[HSE06] Bi4Pb3O9 (space group R3, #146): formation energy per atom = -1.01 eV atom⁻¹
[r2SCAN] MnGe7O16 (space group Cmmm, #65), temperature: 300 (remark: without scattering by spins): κ_L along the highest-κ direction at 300 K (r2SCAN, BTE) = 45.88 W/mK, average LTC at 300 K excluding isotope scattering, from r2SCAN Boltzmann transport calculations = 40.07 W/mK, lattice thermal conductivity along the a axis at 300 K from the Boltzmann transport equation with r2SCAN = 35.46 W/mK, κ_L along b at 300 K (r2SCAN, phonon BTE) = 33.76 W/mK, lattice thermal conductivity along [001] at 300 K obtained by solving the BTE with r2SCAN force constants = 45.88 W/mK
[r2SCAN] AlBa3O4F (space group Pnma, #62): formation energy per atom = -3.24 eV atom⁻¹
[HSE06] Ag3PSe4 (space group Pmn2_1, #31): formation energy per atom = -0.20 eV atom⁻¹
[r2SCAN] Al3Zn3Ag5 (space group R3m, #160): calculated E_gap = 0.00 eV
[r2SCAN, with independent particles] AuCu3-type In3Y (space group Pm-3m, #221): thin-film extinction coefficient (k) at λ = 365 nm = 2.95, refractive index n of the film at 365 nm = 1.51
[r2SCAN+rVV10 with independent particles and HSE06's gap] SnMgNa2S4 (space group P2/m, #10): polarization anisotropy of the absorption onset = 0.42 eV, independent-particle electronic dielectric constant = 5.39, maximum theoretical power conversion efficiency (PCE) of a solar absorber layer 500 nm thick = 16.1 %, absorption coefficient at 589 nm = 1.15 per μm
[r2SCAN+rVV10] Ba3Si4P6 (space group P2_1/m, #11): total magnetic moment per atom = 0.00 μ_B/atom
[r2SCAN+rVV10] (11-1)-oriented BiInLaSb surface (space group P2_1/m, #11) (remark: perhaps lowered by a distortion): surface formation energy = 0.75 J m-2
[perturbation theory (r2SCAN)] Sr7Sn2Bi2 (space group R-3m), temperature: 900, bands: hse06, carriers: holes, doping: 19: electronic relative permittivity ε_el provided to AMSET = 9.1
[an independent-particle absorption spectrum (r2SCAN+rVV10, shifted to HSE06's gap)] GaTlTe2 (space group I4/mcm, #140): static birefringence Δn (IPA) = 0.149, polarization anisotropy of the absorption onset = 0.39 eV, static refractive index in the independent-particle approximation = 3.42, independent-particle electronic dielectric constant = 11.72, maximum theoretical power conversion efficiency (PCE) of a solar absorber layer 50 nm thick = 10.5 %, calculated absorption onset offset E_onset − E_g = 0.46 eV
[r2SCAN] Sn8Cu8MgLi15 (space group F-43m, #216): lowest principal plasma energy = 6.30 eV, intermediate-to-maximum principal plasma frequency ratio = 1, planar-surface α_s = 33 %, visible light transmittance of a film 10 nm thick = 85 %, plasmonic FOM (−Re ε/Im ε) at 633 nm = 1.72, optical reflectance for 633 nm light = 62 %
[r2SCAN+U] SrSeF (space group C2/m, #12): total magnetic moment per atom = 0.00 μ_B/atom
[r2SCAN] (10-10)-oriented wurtzite LiF surface (space group P6_3mc, #186): E_vac − E_VBM = 8.20 eV; vs experiment: LiF (Fm-3m): ionisation energy 12 eV (approximate value, top of F 2p valence band)
[r2SCAN+U] Cr3Lu9Sb4O28 (space group P2, #3): cell volume per atom = 12.0 Å³ per atom
[r2SCAN] (4-3-11)-oriented Th6K7F31 surface (space group R3, #146): surface formation energy = 0.46 J m-2
[r2SCAN+rVV10] AlSi4C4N (space group R3m, #160): formation energy per atom = -0.57 eV atom⁻¹
[a photodiode's simulation (drift-diffusion, with HSE06's gap and AMSET on r2SCAN's bands)] Zn2NaKAs2 (space group P-3m1, #164), wavelength: 630, thickness: 600, diameter: 10, bias: 0.5, gap: HSE06, bands: semilocal: photodetector bandwidth = 54.73 GHz, QE (λ = 630 nm) = 100 %, efficiency-bandwidth product = 54.70 GHz, photodiode saturation current density = 5361.8 A/cm²
[r2SCAN] Y3O2NS (space group P6_3mc, #186): cell volume per atom = 16.9 Å³ per atom
[r2SCAN] HoTaB4 (space group P6/mmm): ρ_ph(300 K) along the most conductive axis = 6.74 μΩ cm, ratio of the largest to the smallest principal resistivity = 1.93, phonon contribution to the resistivity at 77 K (Ziman formula, r2SCAN meta-GGA) = 0.70 μΩ cm, r2SCAN phonon-limited TCR at 300 K = 0.496 % per K, Drude mean free time of electrons at 300 K from the r2SCAN functional = 27.6 fs, plasma energy ħω_p (r2SCAN) = 4.70 eV
[r2SCAN] Nb5Sc4C4N5 (space group P-3m1, #164): formation energy ΔE_cp relative to the most competing phases = 23 meV per atom, total density of states (TDOS) at E_F = 0.25 per eV per atom
[PBEsol] W2TaB (space group Cmcm, #63): crystallographic density D_x = 17.32 g/cm3, formation energy ΔE_cp relative to the most competing phases = 15 meV per atom, total density of states (TDOS) at E_F = 0.28 per eV per atom
[r2SCAN] HfGeBr4Cl2 (space group P1, #1): G-modulus = 4 GPa, Young modulus = 11 GPa
[r2SCAN] SnRu4Nb2Mg (space group R-3m, #166): cell volume per atom = 15.5 Å³ per atom
[HSE06] ordered GeTe0.75Se0.25 (space group P2/c, #13): minimum vertical separation between the two lowest conduction bands near the CBM (HSE06, up to 5 eV) = 0.01 eV, HSE06 mean effective mass m* of the heavier charge carrier = 0.13 mₑ, HSE06 contrast between electron and hole directions = 9.6
[r2SCAN+U] Ni2YTlO7 (space group Imma, #74), temperature: 300: r²SCAN+U Boltzmann transport lattice thermal conductivity κ_lat along [001] at 300 K = 3.78 W/mK
[r2SCAN] (0001)-oriented Sn2Se3 surface (space group R-3, #148): E_vac − E_VBM = 5.07 eV
[r2SCAN, on the structure from HSE06] Ti5Zr3Bi8O28 (space group P1, #1): ion-clamped dielectric constant from the r2SCAN meta-GGA = 5.60
[r2SCAN's bands fitted to HSE06's (with spin-orbit coupling)] tetragonal InTe: bandgap of the input band structure (HSE06 with spin-orbit coupling, negative if the bands overlap) = 0.15 eV
[HSE06] NOP2F11 (space group P1, #1): calculated E_g (direct) = 4.87 eV
[r2SCAN] Ti4GeN2 (space group Cmcm, #63): total magnetic moment per atom = 0.00 μ_B/atom
[r2SCAN] TaNbMoSi6 (space group P2): total magnetic moment per atom = 0.00 μ_B/atom